DFT results

ZrRuIrGa (space group F4̄3m) (temperature: 600 K) was studied in r²SCAN, where its cubic-to-harmonic force ratio in percent at classical thermal displacements equals 15, its percent 4-phonon contribution to τ⁻¹ of heat-carrying phonons equals 13 and its off-diagonal contribution to lattice thermal conductivity in percent equals 2. Within r²SCAN+rVV10, GaGeAsS (space group P3m1) is found to have a F_vib including zero-point energy at 50 K of 36 meV/atom, a F_vib including zero-point energy at 100 K of 32 meV/atom, a F_vib including zero-point energy at 200 K of 14 meV/atom, a F_vib including zero-point energy at 298 K of -14 meV/atom, a F_vib including zero-point energy at 600 K of -141 meV/atom and a F_vib including zero-point energy at 1000 K of -369 meV/atom.